Simulation summary

Compound & System & Functional & Result \\
\hline
BH$_3$ on the (111) surface of rhodium precovered with 4.0 chlorine atoms per nm² & 1.01 nm² cell & rev-vdW-DF2 & minimum adsorbate–surface B–Rh distance 2.12 angstrom; minimum adsorbate–surface H–Rh distance 1.82 angstrom; d_B–H of the adsorbed species 1.31 angstrom \\
B2 adsorbate on the Al/Rh-terminated RhAl(110) facet & - & rev-vdW-DF2 & minimum adsorbate–surface B–Rh distance 1.97 angstrom; minimum adsorbate–surface B–Al distance 2.24 angstrom; length of the B–B bond in the adsorbed state 1.60 angstrom \\
BO/RhSi(011) (MnP-type, Si-terminated, axes b < a < c) & - & rev-vdW-DF2 & minimum adsorbate–surface B–Rh distance 2.11 angstrom; minimum adsorbate–surface B–Si distance 2.30 angstrom; minimum adsorbate–surface O–Si distance 1.81 angstrom; d_B–O of the adsorbed species 1.33 angstrom \\